compound & case & method & remark & relative energy with respect to bulk hexagonal P-3m1 and gas-phase H$_{2}$O at 0 K [meV per cation] \\
\hline
free-standing (10$\bar{1}$1) La$_{2}$O$_{3}$ slab (hexagonal, P-3m1) comprising 6 cation layers & indices based on a 3.9 × 3.9 × 6.1 Å unit cell, 2×1 supercell, coverage of 5 H$_{2}$O per 55 Å² on each side & r2SCAN+rVV10 & not checked against measurements & -256.7 \\